First-principles data

Crystal, Space group, Case, Method, Remark, Result, expt.
SrPt2CuSi2, P-3m1, "(10-10) surface, 10.8 Å film", HSEsol, doubtful: it includes the strain energy of another functional's geometry, surface energy 1.78 J/m2, -
V3Rh5, Amm2, "neutral Rh vacancy (site 3 of 3), 32-atom cell", OFR2, -, density of states within about 0.4 eV of the Fermi level 1.057 states/eV per atom, -
In4Al2P3As3, No. 25, -, SCAN+rVV10, -, calculated widest gap near the Fermi level 0.979 eV; calculated gap between filled and empty levels 0.979 eV, -
CaMgLa4Se5S, No. 6, -, PBEsol, -, density of states within about 0.4 eV of the Fermi level 0.400 states/eV per atom; energy of mixing from CaMgLa4S6 and CaMgLa4Se6 in the P2/m structure 14.19 meV/atom, -
Pd2ZnIn, Fm-3m, "(110) surface, 11.1 Å film", LDA, -, work function 4.89 eV, -
SrWO4, No. 15, "substitutional hafnium impurity at the strontium site (HfSr), 1 in 4", HSE06, -, calculated widest gap near the Fermi level 3.858 eV; calculated gap between filled and empty levels 0.352 eV, -
Pt2Ge, P31m, "W substituting for Pt (11-fold site), 1 in 18", r2SCAN, doubtful: it includes the strain energy of another functional's geometry, substitution energy 2.12 eV, -
AgCd2GaSe4, Cm, "(010) surface, 4.2 Å film", r2SCAN, -, surface energy 0.25 J/m2, -
chalcopyrite AgGaS2, I-42d, "Li substituting for Ag, 1 in 8", HSE06, -, calculated widest gap near the Fermi level 2.412 eV; calculated gap between filled and empty levels 2.412 eV, "undoped AgGaS2 (I-42d): band gap 2.7 eV (300 K, thermal gap)"
Ge8SiC, Imm2, "neutral C vacancy, 50-atom cell", PBEsol, -, density of states within about 0.4 eV of the Fermi level 0.165 states/eV per atom, -
SnPbSeTe, I-4m2, -, r2SCAN, doubtful: two programs disagree under PBEsol, extinction coefficient at 589 nm 4.077, -
Ta2WGe3Si3 (001) surface, No. 5, 6.6 Å film, r2SCAN, -, mean distance to the nearest neighbour 2.550 Å; distance between the film's outermost nuclei 4.800 Å; shortest distance between two atoms 2.520 Å, -
PdSnSe3, P21/m, "sheet, 2 layers", optB88-vdW, "doubtful: the k-mesh, or the interpolation on it, may be too coarse", density of states within about 0.2 eV of the Fermi level 0.372 states/eV per atom, -
Ag8Al (001) surface, No. 139, 4.1 Å film, PBEsol, "doubtful: the k-mesh, or the interpolation on it, may be too coarse", density of states within about 0.2 eV of the Fermi level 0.289 states/eV per atom, -
Ga2AlAs3, No. 9, "substitutional tin impurity at the arsenic site (SnAs) (site 3 of 3), 1 in 24", HSE06, -, calculated widest gap near the Fermi level 1.267 eV; calculated gap between filled and empty levels 0.000 eV, -
La4AgGa, No. 124, -, r2SCAN, -, lattice constant a 8.011 Å; lattice constant c 5.599 Å, -
PdAuSn, No. 107, "substitutional copper impurity at the gold site (CuAu), 1 in 9", r2SCAN+SOC, -, substitution energy 0.15 eV, -
ordered PtSe1.2Te0.8, No. 164, -, r2SCAN+rVV10, -, density of states within about 0.4 eV of the Fermi level 0.329 states/eV per atom, -
Pt3Sn2, No. 62, -, r2SCAN, -, lattice constant a 7.572 Å; lattice constant b 5.567 Å; lattice constant c 8.885 Å; density 14.59 g/cm³; mean distance to the nearest neighbour 2.688 Å; shortest distance between two atoms 2.631 Å, -
Hf2RhAu3 (110) surface, No. 99, 7.4 Å film, PET-OMat-S (machine-learned potential), -, surface energy 1.34 J/m2, -
Ca2MnBr6, -, "S substituting for Br (next to 2 Ca and 1 Mn) in a sheet, 1 in 18", HSE06, -, electron affinity 5.79 eV, -
LaPdSn2 (001) surface, No. 63, 6.9 Å film, r2SCAN+SOC, -, density of states within about 0.2 eV of the Fermi level 0.820 states/eV per atom, -
Y2Pt3Cu, P63/mmc, -, r2SCAN+SOC, -, density of states within about 0.4 eV of the Fermi level 0.417 states/eV per atom, -
Pr2O2Te, I4/mmm, "(101) surface, 7.6 Å film", PBEsol, -, work function 2.16 eV, -